ScPd5Si in P4/mmm, Pb substituting for Si, 1 in 4 / HSE06 / DOS within ~0.4 eV of E_F: 0.164 states/eV per atom
C2InSnTi4 in P-6m2, neutral Ti-on-In antisite defect, simulation box of 32 atoms / r²SCAN / DOS within ~0.4 eV of E_F: 0.515 states/eV per atom
V2CdCl6 in C2/m, sheet, 1 layer / r²SCAN (remark: not the ground state) / ionization potential: 5.37 eV
AlMnV4 in P4/mmm, Ti-on-vanadium substitution (next to 4 Al, 1 Mn and 9 V), substitution level 1/16 / PBEsol / DOS within ~0.4 eV of E_F: 1.049 states/eV per atom
CsK2CdF5 in Immm, neutral K-on-Cs antisite, 36-atom cell, from the pure elements / SG4 (remark: doubtful: it includes the strain energy of another functional's geometry) / defect formation enthalpy ΔH_f: 0.16 eV
Hf7Nb12Mo2W7C21 in P1, close pair / PBEsol / DOS within ~0.4 eV of E_F: 0.319 states/eV per atom
Ba2PdCuP2 in P-6m2 / N12 (remark: doubtful) / DOS within ~0.4 eV of E_F: 0.312 states/eV per atom
ordered Bi2Se0.5Te2.5(010) surface in C2/m, thickness t = 8.7 Å / LDA / ionization potential: 4.97 eV
InSTe(110) surface in Cmcm, thickness t = 11.3 Å / HSE06 / DOS within ~0.2 eV of E_F: 0.187 states/eV per atom
S7SeSn2Zr2 in Pm, atomically thin sheet, 1-layer slab / r2SCAN+rVV10 / energy of cleavage: 0.27 J/m²
Cr2S4Zr, film with its surfaces parallel to the (001) planes, about 11 Å thick, orientation given in the ordered crystal's axes, with selenium in place of the outermost sulfur / PBEsol+DMFT / highest long-lived on-site d-electron moment in the paramagnetic (PM) phase: 2.592 Bohr magnetons / largest instantaneous d-electron local moment: 3.033 Bohr magnetons
TiW2 in I4/mmm / HSE06 / DOS within ~0.4 eV of E_F: 0.823 states/eV per atom
AsBiHg, film with its surfaces parallel to the (11-20) planes, thickness of about 8 Å, with substitution of the outermost Hg by Cd / PBEsol / E_vac − E_CBM: 3.94 eV
KIrS2 in P-3m1, (11-20) surface, 3.7 Å film / HSE06 / nearest-neighbor distance averaged over all atoms: 2.474 Å / film thickness (nucleus to nucleus): 2.949 Å / minimum atomic pair distance r_min: 2.217 Å
Ca2Cs2PSb in P4mm / r²SCAN / lattice parameter a: 5.258 Å / c lattice constant: 8.540 Å / ρ: 3.507 g cm⁻³ / nearest-neighbor distance averaged over all atoms: 3.279 Å / average distance from P to its 4 nearest neighbors: 2.937 Å
CaMgLa2 in P4/mmm, (110) surface, 11.3 Å film / PBEsol / electron work function: 3.00 eV
Al3Ga2N3P2 in R3m, Ge-on-Al substitution (next to 1 N), substitution level 1/12 / HSE06 / DOS within ~0.4 eV of E_F: 0.073 states/eV per atom
NiTa2F12 in P-1, sheet, 2 layers / r2SCAN+rVV10 / ionization potential: 8.53 eV
GaIn2Te3 in C2/m / MACE-MPA-0 (machine-learned potential) / Hill-averaged shear modulus G_H: 17.06 GPa / isotropic Young's modulus in the Voigt–Reuss–Hill (VRH) scheme: 44.43 GPa / Voigt-Reuss-Hill Poisson ratio ν_VRH: 0.302 / v_L (polycrystal): 3.058 km/s / polycrystalline shear wave velocity: 1.629 km/s / θ_D from the mean sound velocity: 175.6 K
Cu2O3(110) surface in Fdd2, thickness t = 14.9 Å / r²SCAN / ionization potential: 7.27 eV
AgAlGa3 in P63mc, neutral Ga-on-Ag antisite defect, 40-atom supercell, referenced to the pure elements / HSE06 (remark: doubtful: it includes the strain energy of another functional's geometry) / defect formation enthalpy ΔH_f: 0.37 eV
CaS2O6 in R3 / OFR2 / calculated VBM–CBM gap: 5.67 eV
BiSbZr6 in Pm-3, As-on-Bi substitution, substitution level 1/4 / r2SCAN+SOC / ΔE_sub: -0.97 eV
Au2Sc3Zn4 in C2/m / MACE-MPA-0 (machine-learned potential) / V/N: 18.1 Å3/atom
Au2Mg2Y in I4/mmm, Cu-on-Au substitution, substitution level 1/10 / r2SCAN+SOC (remark: doubtful: it includes the strain energy of another functional's geometry) / ΔE_sub: 1.38 eV
GeHgS, film with its surfaces parallel to the (11-20) planes, thickness of about 9 Å, with substitution of the outermost Ge by Si / PBEsol / nearest-neighbor distance averaged over all atoms: 2.429 Å / vertical height h between the lowest and highest atoms: 7.243 Å / d_NN between a substituted site and the rest of the film: 2.197 Å
Ir2RuSi2Ta in I4mm / MACE-MPA-0 (machine-learned potential) / polycrystalline shear wave velocity: 2.715 km/s / θ_D from the mean sound velocity: 377.6 K
ordered Hf0.5Ti0.5Se2 in C2/m, atomically thin sheet, 1-layer slab / HSE12 / calculated VBM–CBM gap: 0.86 eV
BiISe(010) surface in Pnma, thickness t = 4.2 Å / r²SCAN / surface energy γ: 0.19 J/m²
α-TeO2 in P41212, Fe substituting for Te, 1 in 16 / PBEsol / net spin magnetization integrated over the cell: 4 Bohr magnetons / maximum local spin moment: 2.779 Bohr magnetons
S5Se5Sn4Ti, neutral Se vacancy (site 1 of 5) in a sheet, 30-atom supercell, referenced to the pure elements / PBEsol (remark: doubtful: it relaxed to a cell whose proportions differ from the given one's by over 8%) / defect formation enthalpy ΔH_f: 1.16 eV
Cl4CrRb2(100) surface in I4/mmm, thickness t = 7.4 Å / HSE12s (remark: doubtful: it includes the strain energy of another functional's geometry) / surface energy γ: 0.15 J/m²